Calculated properties

compound  case  functional  remark  result
the aqueous equilibrium [VO2F(OH)]⁻ + HF ⇌ [VO2F2]⁻ + H2O  -  ωB97M-V/SMD//B3LYP-D4 with 12 explicit outer waters plus a DLPNO-CCSD(T) correction found without them  not checked against measurements, and ωB97M-V/SMD's mean absolute error on binding constants is 1.8 log units; a large T1 diagnostic  common logarithm of the reaction equilibrium constant at 25 °C 1.1
reaction [Hf(OH)6]²⁻ + H3PO4 ⇌ [Hf(HPO4)(OH)4(H2O)]²⁻ + H2O in aqueous solution  ligand, in any protonation state: phosphate  ωB97M-V/SMD//B3LYP-D4 with 12 explicit outer waters  not checked against measurements, and ωB97M-V/SMD's mean absolute error on binding constants is 1.8 log units; a structure keeps a stray imaginary mode  common logarithm of the reaction equilibrium constant at 25 °C 14.1; standard Gibbs free energy of reaction at 25 °C -80.2 kJ/mol
ligand exchange [VO2(H2O)4]⁺ + H2O2 → [VO(O2)(H2O)4]⁺ + H2O in water  ligand, in any protonation state: peroxide  DLPNO-CCSD(T)/CBS//B3LYP-D4 plus ωB97M-V/SMD solvation with no outer waters  not checked against measurements, and ωB97M-V/SMD's mean absolute error on binding constants is 8.1 log units  common logarithm of the reaction equilibrium constant at 25 °C 5.4
complexation of aqueous [Ti(OH)4(H2O)2] by HF to form [TiF(OH)3(H2O)2] with loss of H2O  -  r2SCAN-D4/SMD//B3LYP-D4 with 12 explicit outer waters  not checked against measurements, and ωB97M-V/SMD's mean absolute error on binding constants is 1.8 log units  common logarithm of the reaction equilibrium constant at 25 °C 6.6
the aqueous equilibrium [NbO(OH)4(H2O)]⁻ + H3PO4 ⇌ [NbO(HPO4)(OH)2(H2O)]⁻ + 2 H2O  ligand, in any protonation state: phosphate  PBE0-D3(BJ)/SMD//B3LYP-D4 with no outer waters  not checked against measurements, and ωB97M-V/SMD's mean absolute error on binding constants is 8.1 log units  common logarithm of the reaction equilibrium constant at 25 °C 14.7
complexation of aqueous [MoO2(OH)2(H2O)] by C6H6O2 to form [MoO2(C6H5O2)(OH)(H2O)] with loss of H2O  ligand, in any protonation state: catecholate  ωB97M-V/SMD//B3LYP-D4 with 12 explicit outer waters  not checked against measurements, and ωB97M-V/SMD's mean absolute error on binding constants is 1.8 log units  common logarithm of the reaction equilibrium constant at 25 °C 7.3; standard Gibbs free energy of reaction at 25 °C -41.4 kJ/mol
the aqueous equilibrium [TaO(OH)3(H2O)2] + H2NSO3⁻ + H⁺ ⇌ [Ta(H2NSO3)(OH)4(H2O)] + H2O  ligand, in any protonation state: sulfamate  ωB97M-V/SMD//B3LYP-D4 with 12 explicit outer waters  not checked against measurements, and ωB97M-V/SMD's mean absolute error on binding constants is 1.8 log units  common logarithm of the reaction equilibrium constant at 25 °C 0.7; standard Gibbs free energy of reaction at 25 °C -3.9 kJ/mol
aqueous ligand substitution [Sb(OH)4]⁻ + C2H5NO2 → [Sb(C2H4NO2)(OH)3]⁻ + H2O  ligand, in any protonation state: glycinate  ωB97M-V/SMD//B3LYP-D4 with 12 explicit outer waters plus a DLPNO-CCSD(T) correction found without them  not checked against measurements, and ωB97M-V/SMD's mean absolute error on binding constants is 1.8 log units  common logarithm of the reaction equilibrium constant at 25 °C 1.9
reaction [TiO(OH)4]²⁻ + H3PO4 ⇌ [Ti(PO4)(OH)3(H2O)]²⁻ + H2O in aqueous solution  ligand, in any protonation state: phosphate  LC-ωPBE-D3(BJ)/SMD//B3LYP-D4 with no outer waters  not checked against measurements, and ωB97M-V/SMD's mean absolute error on binding constants is 8.1 log units  common logarithm of the reaction equilibrium constant at 25 °C 22.1
aqueous ligand substitution [VO2(OH)2]⁻ + C2H2O4 → [VO2(C2O4)(H2O)]⁻ + H2O  ligand, in any protonation state: oxalate  ωB97M-V/SMD//B3LYP-D4 with 12 explicit outer waters  not checked against measurements, and ωB97M-V/SMD's mean absolute error on binding constants is 1.8 log units  common logarithm of the reaction equilibrium constant at 25 °C 8.1; standard Gibbs free energy of reaction at 25 °C -46.1 kJ/mol
[TaO(OH)3(H2O)2](aq) + C3H7NO3 ⇌ [Ta(C3H6NO3)(OH)4](aq) + 2 H2O  ligand, in any protonation state: L-serinate  r2SCAN-D4/SMD//B3LYP-D4 with 12 explicit outer waters  not checked against measurements, and ωB97M-V/SMD's mean absolute error on binding constants is 1.8 log units  common logarithm of the reaction equilibrium constant at 25 °C 1.4
complexation of aqueous [Si(OH)4] by C6H6O2 to form [Si(C6H5O2)(OH)3] with loss of H2O  ligand, in any protonation state: catecholate  PBE0-D3(BJ)/SMD//B3LYP-D4 with 12 explicit outer waters  not checked against measurements, and ωB97M-V/SMD's mean absolute error on binding constants is 1.8 log units  common logarithm of the reaction equilibrium constant at 25 °C -3.7
aqueous ligand substitution [GeF(OH)4]⁻ + HF → [GeF2(OH)3]⁻ + H2O  -  r2SCAN-D4/SMD//B3LYP-D4 with 12 explicit outer waters  not checked against measurements, and ωB97M-V/SMD's mean absolute error on binding constants is 1.8 log units  common logarithm of the reaction equilibrium constant at 25 °C 3.6
the aqueous equilibrium [MoO2(C3H3O4)(OH)(H2O)] + C3H4O4 ⇌ [MoO2(C3H3O4)2(H2O)] + H2O  ligand, in any protonation state: malonate  LC-ωPBE-D3(BJ)/SMD//B3LYP-D4 with no outer waters  not checked against measurements, and ωB97M-V/SMD's mean absolute error on binding constants is 8.1 log units  common logarithm of the reaction equilibrium constant at 25 °C -1.3
the aqueous equilibrium [RuO(H2O)5]²⁺ + HF ⇌ [RuF(OH)(H2O)4]²⁺ + H2O  -  ωB97M-V/C-PCM//B3LYP-D4 with no outer waters  not checked against measurements, and ωB97M-V/SMD's mean absolute error on binding constants is 8.1 log units  common logarithm of the reaction equilibrium constant at 25 °C -6.8
reaction [SiO2(OH)2]²⁻ + C2H4O2 ⇌ [SiO2(C2H3O2)(OH)]²⁻ + H2O in aqueous solution  ligand, in any protonation state: acetate  r2SCAN-D4/SMD//B3LYP-D4 with no outer waters  not checked against measurements, and ωB97M-V/SMD's mean absolute error on binding constants is 8.1 log units  common logarithm of the reaction equilibrium constant at 25 °C 0.2